Computed values

r2SCAN+rVV10 gives K2S9Sc8 [P63/mmc] a formation enthalpy of -2.00 eV/atom.